Formula & Space group & Case & Theory & Theoretical smallest direct gap [eV] & lab value \\
\hline
CsBi$_2$F$_7$ & Cmmm & external pressure of 2.5 GPa & r2SCAN0 & 5.975 & - \\
2H-SiC & P6$_3$mc & uniaxial strain ε = -1.2% along [1$\bar{1}$00] & evGW0@r2SCAN & 5.264 & unstrained SiC (cubic, F-43m): smallest direct gap 6.0 eV (300 K) \\
CsNaPdH$_2$ & I4mm & - & LDA & 0.860 & - \\
KInS$_2$ & R3m & in the unit cell of TlInS$_2$ & TPSSh & 2.887 & - \\